| crystal | case | theory | remark | result |
|---|---|---|---|---|
| freestanding (111)-oriented HfO2 thin film 5 cation layers thick, cut from the ferroelectric orthorhombic Pca2_1 phase | polar direction [001], 1×2 periodicity, adsorbed F⁻ (positive face) and F substituting for lattice O (negative face), each at 1 per 90 Å² cell | r2SCAN+rVV10 | not checked against measurements | percent change in the distance between cation planes 1 and 2 with respect to the bulk (counting from the positively polarized surface) 0.2 %; percent change in the distance between cation planes 2 and 3 with respect to the bulk (counting from the positively polarized surface) 0.2 %; percent change in the distance between cation planes 3 and 4 with respect to the bulk (counting from the positively polarized surface) 0.3 %; percent change in the distance between cation planes 4 and 5 with respect to the bulk (counting from the positively polarized surface) -0.2 % |
| unsupported (-111) nanosheet comprising 8 cationic layers of m-ZrO2 (P21/c) | 44 Å² surface cell, 4 H2O added to each of the top and bottom faces | r2SCAN+rVV10 | not checked against measurements; some molecules are loosely bound and turn easily; sensitive to the arrangement of H | Δd_1,2/d_bulk (cation layers counted from the higher-vacuum-level face) -0.2 %; Δd_2,3/d_bulk (cation layers counted from the higher-vacuum-level face) 0.1 %; Δd_3,4/d_bulk (cation layers counted from the higher-vacuum-level face) 0.2 %; Δd_4,5/d_bulk (cation layers counted from the higher-vacuum-level face) 0.2 %; Δd_5,6/d_bulk (cation layers counted from the higher-vacuum-level face) 0.2 %; Δd_6,7/d_bulk (cation layers counted from the higher-vacuum-level face) 0.2 % |